Computed values

crystal & space group & system & theory & remark & result \\
\hline
Ga$_2$MnSbO$_8$ & Cmmm & - & v2-sregTM & - & density of electronic states g(E) within roughly 0.4 eV on either side of the Fermi level 0.267 states/eV per atom; spin polarisation of the electronic states near the Fermi level 67.81 %; maximum atom-resolved spin moment 2.374 μ_B \\
GePb$_3$ & Pmmn & - & MACE-MPA-0 (machine-learned potential) & - & formation energy from the elements 0.28 eV per atom \\
AgCo$_3$Ir & R3m & - & mBEEF & doubtful: it includes the strain energy of another functional's geometry & formation energy from the elements 0.16 eV per atom \\
Pd$_2$SiGe$_2$ & R3m & - & PET-OMat-S (machine-learned potential) & without LO-TO splitting & highest phonon wavenumber at q = 0 (without LO–TO splitting) 377 cm-1 \\
Zr2Ta3Cr & R-3m & -1.2% uniaxial strain along [1-100] & rVV10 & - & density of electronic states g(E) within roughly 0.2 eV on either side of the Fermi level 1.534 states/eV per atom \\
GaB2As3 & Imm2 & - & DFT-r2SCAN & - & formation energy from the elements -0.10 eV per atom \\
NiPt$_2$Co$_2$Fe$_5$ & P4mm & -2.4% biaxial strain parallel to (100) & DFT-PBEsol & - & unit-cell parameter c 16.19 Å; density 12.03 g/cm3; ⟨d$_{NN}$⟩ 2.470 Å; shortest Ni–X distance (X in the first shell) 2.421 Å; longest Ni–neighbour distance in the first coordination sphere 2.753 Å; (100) out-of-plane strain 2.643 % \\
Fe$_2$MoTiAs$_4$ & Pm & - & HISS & - & computed E$_g$ 0.00 eV \\